1. *MoCl2 + *H → *MoCl + *HCl on Mo(110): RPBE//rev-vdW-DF2 (remark: probably too high; only an estimate, as no saddle converged) activation energy relative to the separately adsorbed reactants 2.43 eV
2. the reaction CH3C(C)C(CH2)CH2* + O* → CH3C(C)C(CH)CH2* + OH* on Ru(10-15): RPBE//rev-vdW-DF2 (remark: a much lower path may exist) activation energy relative to the separately adsorbed reactants 2.19 eV